| Crystal | Space group | Method | Result |
|---|---|---|---|
| strontium chromium tungsten oxide (Sr2CrWO6) | P21/c, monoclinic | r2SCAN+U | mean Bader basin volume (Sr) 15.5 Å³; mean Bader basin volume (Cr) 7.5 Å³; mean Bader basin volume (W) 9.3 Å³; mean Bader basin volume (O) 12.3 Å³ |
| Y-Pd-Cu compound Y2Pd5Cu | Pbam, orthorhombic | r2SCAN meta-GGA | mean Bader basin volume (Y) 13.2 Å³; mean Bader basin volume (Pd) 18.8 Å³; mean Bader basin volume (Cu) 14.3 Å³ |
| barium tantalum fluoride (BaTaF7) | P21/c, monoclinic | r2SCAN meta-GGA | mean Bader basin volume (Ba) 24.5 Å³; mean Bader basin volume (Ta) 8.7 Å³; mean Bader basin volume (F) 16.4 Å³ |
| calcium germanide (CaGe3) | R-3m, rhombohedral | r2SCAN meta-GGA | mean Bader basin volume (Ca) 13.7 Å³; mean Bader basin volume (Ge) 23.3 Å³ |
| Ba-Cu compound BaCu3 | P63/mmc, hexagonal | r2SCAN meta-GGA | mean Bader basin volume (Ba) 29.7 Å³; mean Bader basin volume (Cu) 18.5 Å³ |
| CoRh5S8 | F-43m | r2SCAN meta-GGA | mean Bader basin volume (Co) 13.2 Å³; mean Bader basin volume (Rh) 14.8 Å³; mean Bader basin volume (S) 18.8 Å³ |
| Y2RuGe | Amm2 | r2SCAN meta-GGA | mean Bader basin volume (Y) 16.7 Å³; mean Bader basin volume (Ru) 28.8 Å³; mean Bader basin volume (Ge) 26.6 Å³ |
| Sc-Rh-Cu-Au compound ScRhCuAu | Pmmm, orthorhombic | r2SCAN meta-GGA | mean Bader basin volume (Sc) 9.6 Å³; mean Bader basin volume (Rh) 18.3 Å³; mean Bader basin volume (Cu) 12.7 Å³; mean Bader basin volume (Au) 20.3 Å³ |